Calculations on a free-standing 1.04 nm thick (100) film of RuAl (Pm-3m) (7 atomic layers, both faces Al-terminated, 300 K, current along [011]) with r²SCAN (remark: not checked against measurements) yield a ballistic conductance per width (Fermi level shifted by -0.2 eV) of 13.9 G₀/nm, a ballistic conductance per width (Fermi level shifted by -0.1 eV) of 12.1 G₀/nm, a ballistic conductance per width (Fermi level shifted by +0.1 eV) of 9.06 G₀/nm and a ballistic conductance per width (Fermi level shifted by +0.2 eV) of 8.29 G₀/nm.
Calculations on an unsupported 2.9-nm-thick nanosheet with (110) faces, made of Mo (Im-3m) (13 atomic layers, 300 K, current along [1-1-1]) with RPBE on rescaled r2SCAN geometries (remark: not checked against measurements) yield a ballistic conductance per width (Fermi level shifted by -0.2 eV) of 43.8 G₀/nm, a ballistic conductance per width (Fermi level shifted by -0.1 eV) of 46.0 G₀/nm, a ballistic conductance per width (Fermi level shifted by +0.1 eV) of 49.9 G₀/nm and a ballistic conductance per width (Fermi level shifted by +0.2 eV) of 53.9 G₀/nm.
With RPBE on rescaled r2SCAN geometries, we obtain for an unsupported 0.67-nm-thick nanosheet with (110) faces, made of Rh (Fm-3m) (5 atomic layers, with 9.8 N atoms/nm² adsorbed in an ordered layer on the top face, 300 K, current along [001]) (remark: not checked against measurements; functionals differ widely on its moments) a ballistic conductance per width of 10.7 G₀/nm, a ballistic conductance per cross-sectional area of 1.22 ×10¹⁵ S/m², a ratio to the bulk's ballistic conductance per area of 0.522, a ratio to the bulk's conductivity (at the same constant relaxation time) of 0.222 and a ratio to the clean film's ballistic conductance (along the same crystal direction) of 0.783.
With PBEsol on rescaled r2SCAN geometries, we obtain for an unsupported 1.75-nm-thick nanosheet with (0001) faces, made of MoP (P-6m2) (11 atomic layers, both faces Mo-terminated, with 5.5 N atoms/nm² adsorbed in an ordered layer on the top face, 300 K, current along [11-20]) (remark: not checked against measurements) a ballistic conductance per width (Fermi level shifted by -0.2 eV) of 10.5 G₀/nm, a ballistic conductance per width (Fermi level shifted by -0.1 eV) of 10.7 G₀/nm, a ballistic conductance per width (Fermi level shifted by +0.1 eV) of 10.4 G₀/nm and a ballistic conductance per width (Fermi level shifted by +0.2 eV) of 9.93 G₀/nm.
Calculations on a free-standing 0.92 nm thick (111) film of CoSi2 (Fm-3m) (9 atomic layers, both faces Si-terminated and cut 0.77 Å above the next Co layer, 300 K, current along [1-21]) with r²SCAN (remark: not checked against measurements) yield a ballistic conductance per width of 11.8 G₀/nm, a ballistic conductance per cross-sectional area of 0.992 ×10¹⁵ S/m², a ratio to the bulk's ballistic conductance per area of 1.22 and a ratio to the bulk's conductivity (at the same constant relaxation time) of 0.778.
With RPBE on rescaled r2SCAN geometries, we obtain for an unsupported 0.41-nm-thick nanosheet with (110) faces, made of Ir (Fm-3m) (3 atomic layers, 300 K, current along [1-10]) (remark: not checked against measurements) a ballistic conductance per width of 8.72 G₀/nm, a ballistic conductance per cross-sectional area of 1.64 ×10¹⁵ S/m², a ratio to the bulk's ballistic conductance per area of 0.822 and a ratio to the bulk's conductivity (at the same constant relaxation time) of 0.645.
With r²SCAN, we obtain for an unsupported 2.28-nm-thick nanosheet with (110) faces, made of Cu (Fm-3m) (18 atomic layers, 300 K, current along [1-10]) (remark: not checked against measurements) a ballistic conductance per width (Fermi level shifted by -0.2 eV) of 33.9 G₀/nm, a ballistic conductance per width (Fermi level shifted by -0.1 eV) of 34.1 G₀/nm, a ballistic conductance per width (Fermi level shifted by +0.1 eV) of 34.0 G₀/nm and a ballistic conductance per width (Fermi level shifted by +0.2 eV) of 34.3 G₀/nm.
Calculations on an unsupported 1.2-nm-thick nanosheet with (110) faces, made of CoAl (Pm-3m) (6 atomic layers, with 8.9 H atoms/nm² adsorbed in an ordered layer on the top face, 300 K, current along [001]) with RPBE on rescaled PBEsol geometries (remark: not checked against measurements) yield a ballistic conductance per width of 8.27 G₀/nm, a ballistic conductance per cross-sectional area of 0.526 ×10¹⁵ S/m², a ratio to the bulk's ballistic conductance per area of 1.13, a ratio to the bulk's conductivity (at the same constant relaxation time) of 0.879 and a ratio to the clean film's ballistic conductance (along the same crystal direction) of 0.811.
Calculations on an unsupported 1.22-nm-thick nanosheet with (11-20) faces, made of Ru (P63/mmc) (9 atomic layers, 300 K, current along [1-100]) with RPBE on rescaled r2SCAN geometries (remark: not checked against measurements; functionals differ widely on its moments) yield a ballistic conductance per width of 11.9 G₀/nm, a ballistic conductance per cross-sectional area of 0.749 ×10¹⁵ S/m², a ratio to the bulk's ballistic conductance per area of 0.542, a ratio to the bulk's conductivity (at the same constant relaxation time) of 0.222 and a share of the ballistic conductance in the majority spin channel of 50 %.
Calculations on an unsupported 0.9-nm-thick nanosheet with (111) faces, made of Pt (Fm-3m) (4 atomic layers, 300 K, current along [1-21]) with RPBE on rescaled PBEsol geometries (remark: not checked against measurements) yield a ballistic conductance per width (Fermi level shifted by -0.2 eV) of 20.0 G₀/nm, a ballistic conductance per width (Fermi level shifted by -0.1 eV) of 20.7 G₀/nm, a ballistic conductance per width (Fermi level shifted by +0.1 eV) of 17.0 G₀/nm and a ballistic conductance per width (Fermi level shifted by +0.2 eV) of 15.4 G₀/nm.
Calculations on an unsupported 0.84-nm-thick nanosheet with (001) faces, made of NiSi (Pnma) (12 atomic layers, both faces Si-terminated and cut 0.59 Å above the next Ni layer, with 5.9 N atoms/nm² adsorbed in an ordered layer on the top face, 300 K, current along [100]) with PBEsol on rescaled r2SCAN geometries (remark: not checked against measurements) yield a ballistic conductance per width of 4.74 G₀/nm, a ballistic conductance per cross-sectional area of 0.440 ×10¹⁵ S/m², a ratio to the bulk's ballistic conductance per area of 0.673 and a ratio to the bulk's conductivity (at the same constant relaxation time) of 0.317.